Computed values

Compound; Space group; Case; Theory; Result
tetragonal CoNi₃Se₂S₂; P4̄2m; 2 + 2 superlattice; GGA-PBEsol; V/N 17 Å^3/atom
TlRbLi2TeSe; Pm; 4 + 4 superlattice; MACE-MPA-0 (machine-learned potential); heat of formation -0.9 eV atom⁻¹
hexagonal NbRu₃; P6₃/mmc; -; MACE-MPA-0 (machine-learned potential); V/N 15 Å^3/atom
Ni₂SnTe₂; -; 2D form, two layers, parallel, Te over Te; r2SCAN+rVV10; workfunction 5.0 eV